1. Tl2CuCdF6 (No. 139): r2SCAN+U mean Bader basin volume V_Bader of Tl 26.2 Å³, mean Bader basin volume V_Bader of Cu 8.8 Å³, mean Bader basin volume V_Bader of Cd 13.5 Å³, mean Bader basin volume V_Bader of F 13.4 Å³